DFT results

| Compound | Case | Theory | Remark | Result |
|---|---|---|---|---|
| an N dangling bond (backed by two Si) near the interface of Si3N4 on Si(001) | 0.1 Å into the amorphous Si3N4 from interface 1, total charge 0, reaction: N-H → bare N + H in a nearby bond | HSE06 + transition-state theory with a kT/h prefactor | one path at one site in one model; not checked against measurements | log10 of the zero-point-energy-corrected forward reaction frequency in Hz (s⁻¹) at 125 °C -16.4; log10 of the zero-point-energy-corrected forward reaction frequency in Hz (s⁻¹) at 400 °C -4.2; log10 of the ZPE-corrected reverse rate constant in s⁻¹ at 125 °C 4.2; log10 of the ZPE-corrected reverse rate constant in s⁻¹ at 400 °C 8.0 |
| a Ga dangling bond (backed by three N) near the interface of SiO2 on the polar faces of Al0.25Ga0.75N | 0.6 Å into the Al0.25Ga0.75N from interface 1, the metal face, (0001), of Al0.25Ga0.75N against SiO2, total charge 0, reaction: among the atoms of Ga• + HF, a step that breaks O-H and forms O-H | HISS + transition-state theory with a kT/h prefactor | one path at one site in one model; a more direct path may be much lower; the reactants have a lower arrangement; not checked against measurements | log10 of the zero-point-energy-corrected forward reaction frequency in Hz (s⁻¹) at 125 °C -1.8; log10 of the zero-point-energy-corrected forward reaction frequency in Hz (s⁻¹) at 400 °C 4.5 |